First-principles data

We ran LC-ωPBE-D3(BJ)/SMD//B3LYP-D4 with no outer waters on the aqueous equilibrium [WO3(OH)]⁻ + C6H5NO2 ⇌ [WO2(C6H4NO2)(OH)2]⁻ (ligand, in any protonation state: picolinate) (remark: not checked against measurements, and ωB97M-V/SMD's mean absolute error on binding constants is 9.3 log units) and found that its log Keq at 25 °C is 4.8. We ran DFT-r2SCAN on a Ge dangling bond (backed by three Ge) near the interface of GeO2 on Ge(001) (1.5 Å into the Ge from interface 2, total charge 0, reaction: Ge-H + HF → Ge-F + H2) (remark: one path at one site in one model; the reactants have a lower arrangement; not checked against measurements) and found that its forward reaction barrier is 1.69 eV and its reaction energy, ΔE is 0.06 eV. We ran ωB97X-D3(BJ) on the Al(CH3)2(OH)···H2O precursor complex on the gas-phase protolysis pathway to Al(CH3)(OH)2 + CH4 (S = 0) and found that its H-C internuclear distance for the bond formed in going from reactants to products is 2.96 angstrom and its MBO of the H–C bond that forms in the reaction is 0.00. We ran rev-vdW-DF2 with HSE06 band edges on Fe on Zr's site in ZrO2 (space group P42/nmc) (with the pure elements as reservoirs) (remark: not checked against measurements) and found that its E_form (EF at midgap) is 7.17 eV and its favoured charge state with the Fermi energy at the middle of the band gap is -1 e. When a Zn atom (bonded to 4 O; 3.65 Å from the defect) at an O vacancy (charge +2; the missing O was bonded to 2 In and 1 Ga; nearest metals Ga at 2.0 Å, In at 2.4 Å, In at 2.4 Å, Zn at 3.1 Å and Ga at 3.3 Å) in In-Ga-Zn oxide (amorphous, 2:1:2 metal atomic ratio) is calculated with DFT-r2SCAN (remark: such values missed their lab check; a learned potential made the glass), the ⁶⁷Zn NQCC (C_Q) is 15.9 MHz and the asymmetry ηQ of the quadrupole coupling tensor is 0.64. When the reaction Ir(hfac)(CO)2(g) + 10 H2O(g) → Ir(s) + 7 CO2(g) + 15/2 H2(g) + 6 HF(g) (hfac: hexafluoroacetylacetonate) is calculated with RPBE//rev-vdW-DF2 (remark: this method missed its lab check, putting depositions too far uphill), the reaction energy (electronic) is -1.45 eV, the Gibbs free energy change at 200 °C for gaseous reactants and products each at 1 bar is -8.59 eV, the Gibbs free energy change at 300 °C for gaseous reactants and products each at 1 bar is -9.74 eV and the Gibbs free energy change at 400 °C for gaseous reactants and products each at 1 bar is -10.92 eV. We ran PBEsol ΔSCF on r²SCAN+rVV10 geometries on an I atom (bonded to Ti, and to 2 Rh of the surface) of intact adsorbed TiI4 on bare Rh(111) (coverage 1.01 per nm²) (remark: not checked against measurements; partly dissociated, with a bond stretched by over 18%; at best metastable, as a reacted form is lower) and found that its core-level I 3d5/2 binding-energy shift (relative to I bonded to Ti in gaseous titanium tetraiodide, after adding the adsorbate-free surface's work function) is -1.02 eV. When a Si atom (in SiH2; bonded to 2 H, and to N of the surface) of reacted SiH3Cl (split into SiH2 (on N and Ta), H (on Ta) and Cl (on Ta)) on bare, distorted (100) surface of cubic TaN (at a coverage of 0.65/nm²) is calculated with r²SCAN ΔSCF on r²SCAN+rVV10 geometries (remark: not checked against measurements; the thin slab distorts; the surface is metastable, as it has a lower form; the slab is probably too thin, so it may be 0.4 eV off; other products may be lower), the vacuum-referenced Si 2p3/2 BE shift (adsorbate-free substrate's work function added) from the gas-phase SiH3Cl value for Si with bonds to 3 H and Cl is -4.23 eV, the initial-state part of the Si 2p3/2 shift (relative to Si bonded to 3 H and Cl in gaseous SiH3Cl, after adding the adsorbate-free surface's work function) is -1.19 eV and the final-state (screening) part of the Si 2p3/2 shift (relative to Si bonded to 3 H and Cl in gaseous SiH3Cl, after adding the adsorbate-free surface's work function) is -3.04 eV. We ran r²SCAN on HSE06 geometries on a pair made of interstitial nitrogen and an iron dopant on a gallium site (N_i–Fe_Ga) in wurtzite gallium mononitride (space group P63mc) (charge +2, spin 2, about C1 symmetry, nucleus: Ga with 4 N at 1.94 to 1.97 Å, 3.26 Å from the atom with the most spin) (remark: may be spin-contaminated; the sign means little, as η is near 1) and found that its ⁶⁹Ga quadrupolar coupling constant CQ is 6.80 MHz. We ran HSE06 on r²SCAN geometries on an O atom (bonded to 2 In, 1 Ga and 1 Zn; to 3 In and 1 Zn without the defect; 3.38 Å from the defect) at interstitial H (charge +1; as a hydroxyl; nearest metals Ga at 2.5 Å, In at 2.6 Å, Ga at 2.6 Å, In at 2.7 Å and In at 2.8 Å) in In-Ga-Zn oxide (amorphous, 3:2:1 metal atomic ratio) (remark: such values missed their lab check; a learned potential made the glass) and found that its C_Q(¹⁷O) is 1.53 MHz. We ran ωB97M-V/C-PCM//B3LYP-D4 with no outer waters and a literature proton hydration energy on the reaction [Cr(C2O4)(H2O)4]⁺(aq) ⇌ [Cr(C2O4)(OH)(H2O)3](aq) + H⁺(aq) (ligand, in any protonation state: oxalate) (remark: the same calculation in ωB97M-V/SMD missed its lab check) and found that its −log Ka at 25 °C is -4.1. When a TaN(111)/t-ZrO2(100)/TaN(111) capacitor (P42/nmc film, Ta-terminated electrodes) under short-circuit boundary conditions (8-cation-layer film on the polar-phase lattice, indexed pseudocubically, 4-fold axis in the plane parallel to the polar phase's long axis, rock-salt TaN coherently strained to the film, sharp interfaces, monodomain) is calculated with TASK on r²SCAN+rVV10 geometries (remark: not checked against measurements; an electrode reconstructed), the magnitude of the out-of-plane electric field in the film is 1.4 MV/cm. We ran PBE0-D3(BJ)/SMD//B3LYP-D4 with 12 explicit outer waters on the aqueous equilibrium [Mg(H2O)6]²⁺ + C10H12N2O8⁴⁻ ⇌ [Mg(C10H12N2O8)(H2O)]²⁻ + 5 H2O (ligand, in any protonation state: ethylenediaminetetraacetate) (remark: the same calculation in ωB97M-V/SMD missed its lab check; the method's mean absolute error on like measurements is 3.3 log units) and found that its log10 of the complex formation constant at 25 °C is 27.1. When a pair made of an oxygen vacancy and a nitrogen dopant on an oxygen site (V_O–N_O) in hexagonal lanthanum sesquioxide (space group P-3m1) (charge 0, spin 1/2, on the O site with 6 La at a mean 2.73 Å and the O site with 4 La at a mean 2.39 Å, about Cs symmetry, nucleus: La with 6 O at 2.30 to 2.73 Å, with the most spin) is calculated with DFT-HSE06, the net unpaired spin inside the atomic Voronoi polyhedron is 0.133 electrons, the net s-electron spin within the atom's projector augmented-wave sphere is 0.003 electrons, the local p-channel spin population (PAW-sphere projection) is 0.010 electrons, the d-orbital spin population in the atom's PAW sphere is 0.016 electrons and the f-electron spin density integrated over the atomic PAW sphere is 0.005 electrons. We ran RPBE//rev-vdW-DF2 on the reaction Al(CH3O)I* → AlI* + CH3O* on Al-terminated D023-ZrAl3(110) and found that its activation energy from the adsorbed reactant is 0.77 eV. When CdTe (space group F-43m) (in shear on (110) along [001], other stresses relaxed) is calculated with DFT-r2SCAN, the frequency of the softest non-translational phonon mode in a small supercell under 24.5% shear strain (negative values denote imaginary modes) is 0.75 THz. We ran HSE06 on r²SCAN geometries on an H atom (neighbours Ga at 1.55 Å (which has 3 O); nearest O at 2.40 and 2.58 Å) at an O vacancy holding one H (charge 0; as H on metal; the missing O was bonded to 2 Ga and 1 Zn; nearest metals Ga at 1.7 Å, Zn at 2.0 Å, Ga at 2.3 Å, Zn at 3.2 Å and Ga at 3.3 Å) in In-Ga-Zn oxide (amorphous, 1:3:6 metal atomic ratio) (remark: a learned potential made the glass; this form is never the stable one in HSE06) and found that its s-channel spin population in the atom's projector augmented-wave sphere is 0.001 electrons. We ran optB88-vdW//rev-vdW-DF2 on the reaction SiCl4* → SiCl3* + Cl* on Si-terminated PtSi(011) (axes b < a < c) precovered with 10.1 Pt per nm² (1.58 nm² cell) (remark: not checked against measurements; the surface itself rearranges; an adsorbed state may be short-lived) and found that its reaction energy relative to isolated adsorbed species, without coadsorbate interactions is -1.69 eV. We ran rev-vdW-DF2 on the fragmentation of adsorbed CHNH into CH and NH adspecies on Al-terminated NiAl(100) and found that its r(C···N) of the scissile bond in the transition structure is 2.59 angstrom, its imaginary frequency of the transition state (magnitude, rigid slab) is 224 cm-1, its net adsorbate charge at the transition state from Bader analysis is -2.76 e and its ZPE difference between transition state and initial state is -0.11 eV. When Lu-doped In2O3 (Ia-3, 4.8×10²⁰ cm⁻³, 1.56% of In sites substituted) (neutral dopants periodically arranged on sites of symmetry 2 with 6-fold oxygen coordination, undoped lattice constants from r2SCAN, SOC omitted) is calculated with DFT-r2SCAN (remark: not checked against measurements; another form is close in energy, and other methods may prefer it), the conduction electron group velocity as a fraction of the undoped band's at the filling level for one electron per dopant atom, corrected for folding by the dopant superlattice is 0.99, the fraction of spectral weight remaining in the unfolded conduction band at the one-electron-per-dopant filling level is 99 %, the relative Lu weight in conduction-band states at the one-electron-per-dopant filling level is 0.3 % and the contribution of the replaced host atom to the conduction band before doping, at the Fermi level for one electron per dopant is 0.9 %. We ran rev-vdW-DF2 on conversion of one W(CH3)6(g) with 3 CH3CH2OH(g) to W(s), releasing 3 CH3CHO(g) and 6 CH4(g) (remark: this method missed its lab check, putting depositions too far uphill) and found that its reaction energy (electronic) is -4.59 eV, its Gibbs free energy change at 200 °C for gaseous reactants and products each at 1 bar is -8.16 eV, its Gibbs free energy change at 300 °C for gaseous reactants and products each at 1 bar is -8.82 eV and its Gibbs free energy change at 400 °C for gaseous reactants and products each at 1 bar is -9.47 eV. We ran DFT-r2SCAN on a pair made of hydrogen in an interstitial position and a lanthanum dopant on a zirconium site (H_i–La_Zr) in ordered Hf0.5Zr0.5O2 (space group Pc) (polar orthorhombic polymorph, Hf/Zr ordered in alternate (001) layers, net charge 0, local symmetry C1) and found that its bond length r(H–O) in the defect centre is 0.972 angstrom, its H...O separation between the hydrogen of the defect and the closest acceptor it points towards is 1.911 angstrom and its total spin moment m_spin is 0 μB. When the first transition state in the aqueous oxidation of the Si-C bond of Si(OSiH3)2(OH)-CH3 (a cluster model of a low-k organosilicate) by H2SO5 (3 further explicit waters, etchant at 1 mol/L, its parts already together, multistep oxidation; at this point: Si-O forms and H transfer) is calculated with B3LYP-D4/C-PCM, the silicon–carbon separation along the bond to the leaving group is 1.855 angstrom, the magnitude of the imaginary frequency ν‡ is 313 cm-1, the Si-O distance (forming bond) is 2.070 angstrom and the angle between the forming bond and the leaving-group bond is 84 °. We ran PBEsol on HSE06 geometries on W on Hf's site next to a vacancy of O in monoclinic HfO2 (space group P21/c) (charge -2, spin 1, on the O site with 3 Hf at a mean 2.08 Å, about C1 symmetry, nucleus: Hf with 7 O at 2.05 to 2.26 Å, 3.73 Å from the atom with the most spin) (remark: the ground state is unsure) and found that its net unpaired spin inside the atomic Voronoi polyhedron is 0.013 electrons.